First-principles data

| compound | system | method | remark | result |
|---|---|---|---|---|
| Si–N bond-breaking reaction between H3PO4 and SiF2-NH in the Si3N4 model ring SiF2NH(SiH2NH)3 under aqueous conditions | +3 explicit H2O, 1 M etchant, associative route, 2nd alternative to the lowest route found | LC-ωPBE-D3(BJ)/SMD//B3LYP-D4 | this method missed its lab check; ωB97M-V's Si-N barriers are far below those from measured etch rates | ΔG‡ at 25 °C (maximum rise in G from the reactants or any prior minimum) 53.7 kJ mol⁻¹ |
| the aqueous cleavage of the Si-O bond of SiF3-OGa(OH)2(H2O) (a cluster model of a silicate of Ga) by acid hydrolysis with H3O⁺ | 3 further explicit waters, etchant at 1 mol/L, associative path | PBE0-D3(BJ)/SMD//B3LYP-D4 | this method missed its lab check; the metal has fewer neighbors than in many solids, so may react far more easily than its film; the metal may hold too few waters; forms with a further bridge, which can be much lower, were left out | ΔG‡ at 25 °C (maximum rise in G from the reactants or any prior minimum) 42.8 kJ mol⁻¹; log10 of the Eyring rate constant per bond (s⁻¹) at 25 °C and 1 M etchant 5.3 |
| Ge-Si bond oxidation in an aqueous medium with HO2⁻ as the oxidant (SiGe represented by a Ge(SiH3)F2-SiH3 cluster) | 3 further explicit waters, etchant at 1 mol/L, a third alternative to the lowest path found, multistep oxidation | ωB97M-V/C-PCM//B3LYP-D4 | this method missed its lab check; rough, as a constrained structure stands in for a saddle; ωB97M-V's barriers for Ge and SiGe are far above those from measured etch rates | ΔG‡ at 25 °C (maximum rise in G from the reactants or any prior minimum) 64.3 kJ mol⁻¹ |
| the aqueous cleavage of the Ge-Se bond of GeH2(OH)-SeGeH3 (a cluster model of GeSe) by HCl | 3 further explicit waters, etchant at 1 mol/L, its parts already together, an alternative to the lowest path found, direct path with no adduct | ωB97M-V/C-PCM//B3LYP-D4 | this method missed its lab check; the vibrations don't confirm a saddle | ΔG‡ at 25 °C (maximum rise in G from the reactants or any prior minimum) 67.4 kJ mol⁻¹ |
| the aqueous cleavage of the Si-N bond of Si(NH2)F2-NHSiH3 (a cluster model of silicon nitride) by HO2⁻ (keeping its O-O bond) | 3 further explicit waters, etchant at 1 mol/L, associative path | ωB97M-V/C-PCM//B3LYP-D4 | this method missed its lab check; ωB97M-V's Si-N barriers are far below those from measured etch rates | ΔG‡ at 25 °C (maximum rise in G from the reactants or any prior minimum) 38.1 kJ mol⁻¹; log10 of the Eyring rate constant per bond (s⁻¹) at 25 °C and 1 M etchant 6.1 |
| Si–Si bond oxidation in SiH2(SiH3)-SiH3 (Si cluster model) by aqueous HO2⁻ | no additional explicit water molecules, 1 M etchant, stepwise oxidation | DLPNO-CCSD(T)/CBS//B3LYP-D4 plus ωB97M-V/SMD solvation | this method missed its lab check; with so few waters the barrier may be far off | ΔG‡ at 25 °C (maximum rise in G from the reactants or any prior minimum) 31.4 kJ mol⁻¹; log10 of the Eyring rate constant per bond (s⁻¹) at 25 °C and 1 M etchant 7.3 |
| H3PO4 attack on a SiF3-OSiH3 cluster representing SiO2 with Si–O bond rupture in aqueous medium | 2 additional explicit H₂O, etchant at 1 mol L⁻¹, associative reaction path | PBE0-D3(BJ)/SMD//B3LYP-D4 | this method missed its lab check | ΔG‡ at 25 °C (maximum rise in G from the reactants or any prior minimum) 53.8 kJ mol⁻¹; log10 of the Eyring rate constant per bond (s⁻¹) at 25 °C and 1 M etchant 3.4 |
| the aqueous cleavage of the Ge-Se bond of GeH2(OH)-SeGeH3 (a cluster model of GeSe) by acid hydrolysis with H3O⁺ | 3 further explicit waters, etchant at 1 mol/L, associative path | ωB97M-V/C-PCM//B3LYP-D4 | this method missed its lab check; probably too high, as the hydronium must stay beside the bond | ΔG‡ at 25 °C (maximum rise in G from the reactants or any prior minimum) 128.5 kJ mol⁻¹; log10 of the Eyring rate constant per bond (s⁻¹) at 25 °C and 1 M etchant -9.7 |
| the aqueous cleavage of the Ge-O bond of Ge(GeH3)(OH)2-OGeH3 (a cluster model of germanium's native oxide) by HF with H3O⁺ | 3 further explicit waters, etchant at 1 mol/L, its parts already together, associative path | ωB97M-V/SMD//B3LYP-D4 | this method missed its lab check | ΔG‡ at 25 °C (maximum rise in G from the reactants or any prior minimum) 21.5 kJ mol⁻¹; per-bond log10 TST rate (rate in s⁻¹) for 1 M preassociated etchant at T = 25 °C 9.0 |
| HF attack on a SiF3-OSi(OH)3 cluster representing SiO2 with Si–O bond rupture in aqueous medium | explicit solvation +1 H₂O, etchant 1 mol·L⁻¹, associative alternative to the lowest path located | ωB97M-V/C-PCM//B3LYP-D4 | this method missed its lab check; a structure keeps a stray imaginary mode | ΔG‡ at 25 °C (maximum rise in G from the reactants or any prior minimum) 48.6 kJ mol⁻¹ |
| H3PO4 attack on a NbO(OH)2-ONbO(OH)2 cluster representing Nb2O5 with Nb–O bond rupture in aqueous medium | 3 extra explicit H2O, [etchant] = 1 M, incoming ligand coordinates to the metal first | r²SCAN-D4/SMD//B3LYP-D4 | this method missed its lab check; the metal has fewer neighbors than in many solids, so may react far more easily than its film; the metal may hold too few waters; ωB97M-V's barriers on metals are below measured ones; forms with a further bridge, which can be much lower, were left out | ΔG‡ at 25 °C (maximum rise in G from the reactants or any prior minimum) 33.0 kJ mol⁻¹; log10 of the Eyring rate constant per bond (s⁻¹) at 25 °C and 1 M etchant 7.0 |
| H3O⁺-assisted hydrolysis of Zn(OH)(H2O)2–TeH (a cluster mimicking ZnTe) at the Zn–Te bond in water | microsolvated by 3 additional H2O, c(etchant) = 1 mol/L, bond hydrolysis | LC-ωPBE-D3(BJ)/SMD//B3LYP-D4 | this method missed its lab check; the metal has fewer neighbors than in many solids, so may react far more easily than its film; the metal may hold too few waters; ωB97M-V's barriers on metals are below measured ones | ΔG‡ at 25 °C (maximum rise in G from the reactants or any prior minimum) 43.8 kJ mol⁻¹; log10 of the Eyring rate constant per bond (s⁻¹) at 25 °C and 1 M etchant 5.1 |